Mo2Zr2Hf4ON(103) slab (space group I4/mmm) by r2SCAN meta-GGA -> surface energy 2.6 J m-2
ZnSb2O6 (space group P42/mnm), (101) surface by r2SCAN meta-GGA -> surface energy 1.4 J m-2